orthorhombic Sr2Ni2O3F2 in Fmmm by HSE06 hybrid DFT => calculated band gap 1.58 eV
tetragonal Bi2NiMnO6 in I4/m by GGA-PBE => volume 11.6 Å³/atom